According to DFT (PBEsol), V4Al5 (I4/mmm) has a C33 of 190.8 GPa, a C44 of 68.56 GPa, a Poisson's ratio (Hill) of 0.303, a longitudinal sound velocity vl (polycrystalline) of 7.163 km/s, a vt (polycrystal) of 3.805 km/s and a Debye characteristic temperature from elastic data of 524.0 K. According to DFT (PBEsol), ZrNbCGe (P-3m1) has a C33 of 287.4 GPa, a C44 of 144.6 GPa, a Poisson's ratio (Hill) of 0.257, a longitudinal sound velocity vl (polycrystalline) of 6.558 km/s, a vt (polycrystal) of 3.752 km/s and a Debye characteristic temperature from elastic data of 502.6 K. At the DFT (PBEsol) level, Hf2NiZnN (P4/nmm) shows a C33 of 288.0 GPa, a C44 of 107.2 GPa, a Poisson's ratio (Hill) of 0.306, a longitudinal sound velocity vl (polycrystalline) of 4.966 km/s, a vt (polycrystal) of 2.624 km/s and a Debye characteristic temperature from elastic data of 366.3 K. According to DFT (PBEsol), Rb2PBr5 (I4mm) has a C33 of 18.32 GPa, a C44 of 8.32 GPa, a Poisson's ratio (Hill) of 0.261, a longitudinal sound velocity vl (polycrystalline) of 2.384 km/s, a vt (polycrystal) of 1.356 km/s and a Debye characteristic temperature from elastic data of 137.9 K. At the DFT (PBEsol) level, HfCoSi (P4/nmm) shows a C33 of 352.9 GPa, a C44 of 110.1 GPa, a Poisson's ratio (Hill) of 0.255, a longitudinal sound velocity vl (polycrystalline) of 5.693 km/s, a vt (polycrystal) of 3.266 km/s and a Debye characteristic temperature from elastic data of 445.2 K. At the DFT (PBEsol) level, RhNi3Al4 (P4/mmm) shows a C33 of 255.6 GPa, a C44 of 124.6 GPa, a Poisson's ratio (Hill) of 0.287, a longitudinal sound velocity vl (polycrystalline) of 6.758 km/s, a vt (polycrystal) of 3.691 km/s and a Debye characteristic temperature from elastic data of 533.7 K. According to DFT (PBEsol), BeAg2SnTe4 (I-42m) has a C33 of 66.86 GPa, a C44 of 22.54 GPa, a Poisson's ratio (Hill) of 0.353, a longitudinal sound velocity vl (polycrystalline) of 3.406 km/s, a vt (polycrystal) of 1.621 km/s and a Debye characteristic temperature from elastic data of 176.0 K. At the DFT (PBEsol) level, CuCd2AlS4 (I-4) shows a C33 of 89.48 GPa, a C44 of 35.15 GPa, a frequency of the highest optical mode at Γ in the computed cell of 431.9 cm-1, a Poisson's ratio (Hill) of 0.350, a longitudinal sound velocity vl (polycrystalline) of 4.959 km/s and a vt (polycrystal) of 2.383 km/s. According to DFT (PBEsol), WPt4Cu3 (I4/mmm) has a C33 of 308.5 GPa, a C44 of 113.9 GPa, a Poisson's ratio (Hill) of 0.330, a longitudinal sound velocity vl (polycrystalline) of 4.572 km/s, a vt (polycrystal) of 2.306 km/s and a Debye characteristic temperature from elastic data of 320.9 K. According to DFT (PBEsol), Ta5Nb4Pd (P4/mmm) has a C33 of 280.8 GPa, a C44 of 46.65 GPa, a Poisson's ratio (Hill) of 0.376, a longitudinal sound velocity vl (polycrystalline) of 4.532 km/s, a vt (polycrystal) of 2.020 km/s and a Debye characteristic temperature from elastic data of 262.3 K. According to DFT (PBEsol), Z-phase TaCrN (P4/nmm) has a C33 of 556.5 GPa, a C44 of 136.5 GPa, a Poisson's ratio (Hill) of 0.259, a longitudinal sound velocity vl (polycrystalline) of 6.758 km/s, a vt (polycrystal) of 3.852 km/s and a Debye characteristic temperature from elastic data of 575.2 K. According to DFT (PBEsol), CrCo4Ga3 (P4/mmm) has a C33 of 236.9 GPa, a C44 of 131.6 GPa, a largest local magnetic moment (spin contribution) of 1.450 Bohr magnetons and a Poisson's ratio (Hill) of 0.338. At the DFT (PBEsol) level, Hf2Ni4ZnGa (P-3m1) shows a C33 of 269.7 GPa, a C44 of 63.71 GPa, a Poisson's ratio (Hill) of 0.335, a longitudinal sound velocity vl (polycrystalline) of 4.864 km/s, a vt (polycrystal) of 2.422 km/s and a Debye characteristic temperature from elastic data of 336.6 K. At the HSEsol level, Ti4AgC3 (P63/mmc) shows a C33 of 331.2 GPa, a C44 of 52.26 GPa and a Poisson's ratio (Hill) of 0.275. At the rev-vdW-DF2 level, SrCu2Sn (P63/mmc) shows a C33 of 69.16 GPa, a C44 of 16.43 GPa, a Poisson's ratio (Hill) of 0.307, a longitudinal sound velocity vl (polycrystalline) of 3.649 km/s, a vt (polycrystal) of 1.927 km/s and a Debye characteristic temperature from elastic data of 224.9 K. According to r2SCAN meta-GGA, TiCrP (P-62m) has a C33 of 338.1 GPa, a C44 of 155.2 GPa, a Poisson's ratio (Hill) of 0.247, a longitudinal sound velocity vl (polycrystalline) of 8.273 km/s, a vt (polycrystal) of 4.798 km/s and a Debye characteristic temperature from elastic data of 680.7 K.